Simulation summary

Within r²SCAN+U, Li2VO8P2 (space group P21/c) is found to have a m_h* (∥ c) of 6.7 m0.
Fr2Se2O5 (space group Cm) was studied in r²SCAN+rVV10, where its m_h* (∥ c) equals 2.5 m0, its hole effective mass along b equals 16 m0 and its m_h* normal to the bc plane equals 33 m0.
AgMg2PuO6 (space group R3) was studied in r2SCAN, where its effective mass of holes in the a–b plane equals 9.6 m0 and its m_h* (∥ c) equals 7.3 m0.
Within r²SCAN+U, Ba2FeHP4O14 (space group P1) is found to have a hole eff. mass (17° from c) of 6.8 m0 and an effective mass of holes at 26° to the bc-plane normal of 8.2 m0.
Within r²SCAN+U, FeMg2O3 (space group P-1) is found to have an effective mass of holes in a direction inclined at 14° to [111] of 4.3 m0, an effective mass of holes in a direction inclined at 16° to [1−10] of 14 m0 and an effective mass of holes in a direction inclined at 9° to [11−1] of 29 m0.
PuMgCsTe3 (space group Cmcm) was studied in r²SCAN+rVV10, where its m_h* (∥ c) equals 0.29 m0, its m_h* (∥ a) equals 1.3 m0 and its hole effective mass along b equals 14 m0.
Within r2SCAN, NdNaP4O12 (space group P21/c) is found to have a m_h at 2° to the (001) plane normal of 4.6 m0 and a hole effective mass along b of 11 m0.
Within r2SCAN, Y2SiP4O15 (space group P21212) is found to have a m_h* (∥ a) of 2.0 m0 and a m_h* (∥ c) of 4.2 m0.
SrLaCuS3 (space group Pnma) was studied in r2SCAN, where its m_h* (∥ c) equals 0.68 m0, its m_h* (∥ a) equals 1.5 m0 and its hole effective mass along b equals 1.6 m0.
Pr4N2Se3 (space group C2/c) was studied in r2SCAN, where its hole effective mass along b equals 0.89 m0, its effective mass of holes in a direction inclined at 14° to [10−1] equals 1.1 m0 and its effective mass of holes in a direction inclined at 23° to [101] equals 2.3 m0.
Within r²SCAN+rVV10, Sb2TeS5 (space group Cmcm) is found to have a m_h* (∥ a) of 0.17 m0, a hole effective mass along b of 1.4 m0 and a m_h* (∥ c) of 2.3 m0.
Within r²SCAN+U, CrSi4O10 (space group P-1) is found to have an effective mass of holes in a direction inclined at 14° to [111] of 20 m0 and an effective mass of holes in a direction inclined at 5° to [1−11] of 50 m0.
NbAcRa2O6 (space group C2/m) was studied in r2SCAN, where its m_h* normal to the bc plane equals 1.1 m0, its m_h* (∥ c) equals 2.1 m0 and its hole effective mass along b equals 3.1 m0.
ZnGeSe2 (space group R3m) was studied in r²SCAN+rVV10, where its effective mass of holes in the a–b plane equals 0.72 m0 and its m_h* (∥ c) equals 0.62 m0.
Within r²SCAN+rVV10, C6H4N2O (space group P21/c) is found to have an effective mass of holes at 3° to the bc-plane normal of 1.9 m0, a hole eff. mass (3° from c) of 11 m0 and a hole effective mass along b of 18 m0.
Na2NiH4 (space group I4/mmm) was studied in r2SCAN, where its effective mass of holes in the a–b plane equals 15 m0 and its m_h* (∥ c) equals 2.8 m0.
alumotantite (aluminum tantalate) was studied in r2SCAN, where its m_h* (∥ a) equals 1.2 m0, its m_h* (∥ c) equals 1.7 m0 and its hole effective mass along b equals 4.8 m0.
Ag5KS3 (space group P-62c) was studied in r2SCAN, where its effective mass of holes in the a–b plane equals 0.79 m0 and its m_h* (∥ c) equals 2.5 m0.
Within r²SCAN+rVV10, C11H11NO2 (space group P21) is found to have a hole effective mass along b of 1.1 m0 and a m_h* (∥ a) of 4.4 m0.
C3H8CuN2O4 (space group P21/c) was studied in r²SCAN+rVV10, where its m_h* (∥ a) equals 12 m0 and its hole effective mass along b equals 16 m0.
AcNaSe2 (space group R-3m) was studied in r²SCAN+rVV10, where its effective mass of holes in the a–b plane equals 2.2 m0 and its m_h* (∥ c) equals 0.81 m0.
VO2 (vanadium dioxide) (space group Pnma) was studied in r²SCAN+U, where its hole effective mass along b equals 1.4 m0, its m_h* (∥ c) equals 2.9 m0 and its m_h* (∥ a) equals 6.9 m0.
Within r2SCAN, TaSnF7 (space group P21/m) is found to have a hole eff. mass (18° from c) of 5.0 m0, a hole effective mass along b of 5.0 m0 and an effective mass of holes at 18° to the bc-plane normal of 5.3 m0.
V2Ca3O3S4 (space group P63) was studied in r2SCAN, where its effective mass of holes in the a–b plane equals 37 m0 and its m_h* (∥ c) equals 0.63 m0.